DFT results

When the gas-phase dissociation Mo(MeCp)(CO) → Mo(MeCp) + CO is calculated with PBE0-D3(BJ)//ωB97X-D3(BJ) (remark: not checked against measurements; a ground state's spin is unsure), the bond dissociation energy D_0 is 2.43 eV.
When MoCl5 adsorbed on a full inhibitor layer of benzotriazole (bound by benzotriazole + OH* → C6H4N3* + H2O; 2.1 per nm²) on amorphous SiO2 with 4.1×10¹⁴ OH/cm² (1.45 nm² cell) is calculated with transition-state theory on HSE06-D3(BJ)//r2SCAN+rVV10 (remark: not checked against measurements; one patch of a glass that a learned potential made; the slab has a lower form; with estimated vibrations), the Arrhenius parameter Ea of molecular desorption at 400 °C is 1.06 eV, the log10 of the molecular desorption rate constant in s⁻¹ at 250 °C is 7.6, the log10 of the molecular desorption rate constant in s⁻¹ at 400 °C is 9.9 and the log10 of the molecular desorption rate constant in s⁻¹ at 550 °C is 11.3.
We ran RPBE//r2SCAN+rVV10 on the ligand transfer F* + B(CH3)3 → CH3* + BF(CH3)2, which hands CH3 to a top Zn atom (originally bonded to 4 F and 1 O) on fluorinated w-ZnO(10-10) (11.9 F/nm²) (1.34 nm² cell) (remark: r2SCAN+rVV10 missed its lab check on barriers; the surface is metastable, as it has a lower form) and found that its barrier height measured from the adsorbed state is 0.81 eV, its relative energy of the transition state, with the separated reactants as zero is 1.29 eV, its reverse activation barrier relative to the adsorbed products is 0.95 eV and its overall barrier including desorption (largest rise from any state to a later one) is 1.29 eV.
We ran LAK on r2SCAN geometries on an O atom (bonded to 3 Ga; 2.42 Å from the defect) at interstitial H (charge -1; as H on metal; nearest metals Ga at 1.7 Å, Ga at 2.0 Å, Ga at 2.2 Å, Ga at 2.7 Å and Ga at 2.9 Å) in a-Ga-Zn-O (cation ratio Ga:Zn = 5:1) (remark: such values missed their lab check; a learned potential made the glass; usually not the lowest form at this charge) and found that its ¹⁷O quadrupolar coupling constant C_Q is 5.43 MHz.
We ran r2SCAN on HSE06 geometries on a Cr_Hf center in monoclinic HfO2 (P2_1/c) (charge -1, spin 3/2, about C1 symmetry, nucleus: O with 1 Cr at 2.04 Å and 2 Hf at 2.05 to 2.12 Å, 2.04 Å from the atom with the most spin) and found that its ¹⁷O quadrupole coupling constant is -2.60 MHz and its atomic spin population (Voronoi partitioning) is 0.017 electrons.
We ran HSE06 on r2SCAN geometries on an O atom (neighbours Ga at 1.93 Å (which has 4 O), Zn at 1.98 Å (4 O), Zn at 2.12 Å (5 O), Ga at 2.18 Å (5 O); H at 2.29 Å; 2.29 Å from the defect) at interstitial H (charge 0; as H on metal; nearest metals Zn at 1.7 Å, Ga at 1.9 Å, Ga at 2.7 Å, Zn at 2.9 Å and Ga at 2.9 Å) in a-Ga-Zn-O (cation ratio Ga:Zn = 1:2) (remark: a learned potential made the glass; the structure isn't a minimum in HSE06; this form is never the stable one in HSE06) and found that its Fermi contact coupling A_iso of ¹⁷O is -42.0 MHz, its principal ¹⁷O HFCC (smallest in magnitude) is -6.0 MHz, its intermediate-magnitude principal value of the ¹⁷O hyperfine tensor is -6.0 MHz and its ¹⁷O hyperfine tensor eigenvalue of greatest magnitude is -115 MHz.
We ran r2SCAN+rVV10//rev-vdW-DF2 on CH3CHCHC(CH3)O* → CH3CCHC(CH3)O* + H* on Mo(110) (remark: the same calculation in rev-vdW-DF2 missed its lab check) and found that its transition-state energy relative to the adsorbed reactant is 0.34 eV and its apparent activation barrier, referenced to the gas-phase reactant is -3.08 eV.
We ran PBE0-D3(BJ) on r2SCAN+rVV10 geometries on one HF molecule in Si42C10O64 model of amorphous silicon oxycarbide containing 9 at.% carbon and no hydrogen (at one cell's bottleneck, in a ring of 8 Si, 2 C and 6 O atoms, centred 1.92 Å from the nearest atom of the undisturbed glass, closest contact H to O 1.54 Å) (remark: not checked against measurements; the glass is a bond-switching model; for the intact gas, which may also react with the glass) and found that its gas permeation barrier, taken as the maximum insertion energy along the easiest path through the glass with respect to the free gas is 1.41 eV and its diffusion energy barrier ΔE_diff (top of the easiest pathway through the glass, with the lowest-energy site as zero) is 1.85 eV.
When Si3Ge (P-4m2) with P on 12.5% of the Ge sites (1.5×10²¹ cm⁻³) (ordered alloy, periodic array of neutral dopants, at the undoped r2SCAN lattice) is calculated with r2SCAN (remark: not checked against measurements; rough, as the carriers share unlike valleys), the mean lattice strain Δa/a on cell relaxation is -0.384 %, the eigenstrain along the c axis is -0.300 %, the fractional change in lattice spacing normal to c if the supercell were relaxed is -0.426 %, the Δa/a per unit doping concentration is -2.55 Å3 and the computed strain-induced band-gap shift (dopant lattice strain only) is -0.032 eV.
We ran detailed balance with unit sticking on rev-vdW-DF2 on W(110) with adsorbed CHCCHCHCCH (remark: this method missed its lab check on binding energies) and found that its log10 of the desorption rate constant in s⁻¹ at 200 °C is -70.7, its log10 of the desorption rate constant in s⁻¹ at 300 °C is -54.8 and its log10 of the desorption rate constant in s⁻¹ at 400 °C is -43.6.
When Si(CH3)2(OC(CH3)(CHC(CH3)(O)))* → Si(CH3)(OC(CH3)(CHC(CH3)(O)))* + CH3* on the Ir(111) surface is calculated with optB88-vdW//rev-vdW-DF2 (remark: not checked against measurements), the ΔEr (each adsorbed species calculated separately) is -0.30 eV.
When an unsupported 5-cation-layer ZrO2 (111) slab cleaved from the centrosymmetric orthorhombic Pbcn phase (indexed on a 5.0 × 5.6 × 5.2 Å cell, with 1 HF taken up on each face per 48 Å² cell) is calculated with one-shot HSE06 on r2SCAN+rVV10 orbitals and geometries (remark: this method missed its lab check; the Pbcn crystal isn't quite a minimum; it may have no barrier to the lower form; sensitive to the arrangement of H; only metastable; the k-mesh can miss a band edge), the average bulk-referenced IP of the two surfaces is 8.68 eV.
When a Zn atom (bonded to 4 O; 3.90 Å from the defect) at an O vacancy holding one H (charge -1; as H on metal; the missing O was bonded to 4 Zn; nearest metals Zn at 1.7 Å, Zn at 2.1 Å, Zn at 2.2 Å, Zn at 2.7 Å and Ga at 3.1 Å) in a-Ga-Zn-O (cation ratio Ga:Zn = 1:5) is calculated with r2SCAN (remark: not checked against measurements; a learned potential made the glass; it may ionize in a larger cell; metals trap two of the electrons, and in HSE06 such forms are almost never as stable as charge +1; without the cell's charged background, about 0.2 eV higher per unit of positive charge; with the core hole its sign may differ), the initial-state chemical shift of the Zn 1s binding energy from its mean in the defect-free film is -0.17 eV and the initial-state ΔBE(Zn 1s) vs. the same atom without the defect is 0.06 eV.
We ran r2SCAN on r2SCAN+rVV10 geometries on a Cl atom (bonded to Ta) of intact adsorbed TaCl5 on bare NiAl(110) (coverage 1.08 per nm²) and found that its initial-state Bader charge of Cl (no core hole) is -0.54 e.
When wurtzite-structure GaN with 16.7% of its cation sites occupied by Gd ((0001) film at -2% biaxial strain, one quasi-random Ga40Gd8N48 cell, single domain) is calculated with r2SCAN (remark: not checked against measurements), the elastic stiffness C11 is 302 GPa, the elastic stiffness C12 is 148 GPa, the elastic stiffness C13 is 117 GPa, the elastic stiffness C33 is 318 GPa and the elastic stiffness C44 is 67 GPa.
When the recoil ejection of SiCl from the surface of Si(111) with a monolayer of Cl in on-top sites (one per top-layer Si) (kick 25° from the outward normal at a random open azimuth to the group SiCl as a whole, which has 3 Si-Si bonds to the surface and whose Si lies 2.06 Å below the highest atom, 1.15 nm² cell at 0 K, one trajectory after a recoil of 9.819 eV) is calculated with r2SCAN molecular dynamics, the magnetization integrated over the atomic spheres of the SiCl at 115.02 fs is 0.00 Bohr magnetons, the magnetization integrated over the atomic spheres of the SiCl at 142.56 fs is 0.00 Bohr magnetons, the magnetization integrated over the atomic spheres of the SiCl at 176.41 fs is 0.17 Bohr magnetons and the magnetization integrated over the atomic spheres of the SiCl at 214.72 fs is 0.31 Bohr magnetons.